Computed values

antiperovskite FeCo3N, +2.4% [110] uniaxial strain by PET-OMat-S (machine-learned potential) -> energy relative to the unstrained cell 3.253 meV/atom, uniaxial stress, positive in tension 4.240 GPa
CeAuOS in Cmme, sheared by +1.8% between the [010] and [001] axes by PET-OMat-S (machine-learned potential) -> energy relative to the unstrained cell 0.218 meV/atom, shear stress 0.209 GPa
Ca8Co in Fm-3m, -1.5% [110] uniaxial strain by HSE06 hybrid DFT -> energy relative to the unstrained cell 0.897 meV/atom, uniaxial stress, positive in tension -0.503 GPa
Pt5Ni2 in I4/mmm, +1.5% [110] uniaxial strain, lateral dimensions fixed by MEAM (force field) -> energy relative to the unstrained cell 3.280 meV/atom, uniaxial stress, positive in tension 4.974 GPa
Ti3VC2P2 in P-3m1, +2.4% uniaxial strain along [0001] by MACE-MPA-0 (machine-learned potential) -> energy relative to the unstrained cell 4.947 meV/atom, uniaxial stress, positive in tension 5.539 GPa
NaHCl2 in Pnnm, +4.5% [010] uniaxial strain, lateral dimensions fixed by DFT (PBEsol) -> energy relative to the unstrained cell 3.042 meV/atom, uniaxial stress, positive in tension 1.109 GPa
InAl2As3 in Imm2, +2% [001] uniaxial strain by SevenNet-0 (machine-learned potential) -> energy relative to the unstrained cell 1.663 meV/atom, uniaxial stress, positive in tension 1.076 GPa
RuAl2 in I4/mmm, -0.75% biaxial strain parallel to (100) by PET-OMat-S (machine-learned potential) -> energy relative to the unstrained cell 1.378 meV/atom, mean in-plane stress, positive in tension -2.141 GPa
RhNi7 in Fm-3m, -2.4% equibiaxial strain in (001), other strain components zero by PET-OMat-S (machine-learned potential) -> energy relative to the unstrained cell 19.51 meV/atom, mean in-plane stress, positive in tension -12.39 GPa
Cs3Rb3Bi2 in P3m1, -1.6% biaxial strain parallel to (0001) by PET-OMAD-S (machine-learned potential) -> energy relative to the unstrained cell 2.022 meV/atom, mean in-plane stress, positive in tension -0.393 GPa
TaP in I41md, +3% equibiaxial strain in (100), other strain components zero by vdW-DF-cx -> energy relative to the unstrained cell 38.75 meV/atom, mean in-plane stress, positive in tension 12.45 GPa
CuAu-type NiPt, +1.2% biaxial strain parallel to (100) by DFT-LDA (remark: doubtful) -> energy relative to the unstrained cell 4.663 meV/atom, mean in-plane stress, positive in tension 5.093 GPa
In6AlSb7 in R3m, -2% [0001] uniaxial strain by PBEsol+D3 -> energy relative to the unstrained cell 2.982 meV/atom, uniaxial stress, positive in tension -1.426 GPa
YTi2N3 in I4/mmm, +2% biaxial strain in the (001) plane by PET-OMat-S (machine-learned potential) -> energy relative to the unstrained cell 11.88 meV/atom, mean in-plane stress, positive in tension 7.960 GPa
C4H8N10O8 in P-1, -3% biaxial strain parallel to (001) by r2SCAN+D3(BJ) -> energy relative to the unstrained cell 2.538 meV/atom, mean in-plane stress, positive in tension -1.345 GPa
WGeO4 in Pnna, -2% biaxial strain in the (001) plane by PET-MAD-S 1.6 (machine-learned potential) -> energy relative to the unstrained cell 5.732 meV/atom, mean in-plane stress, positive in tension -3.582 GPa